Calculated properties

LDA gives ZrRuCl6 (space group P31m, no. 157) a mean electron effective mass of 1.64 m_e.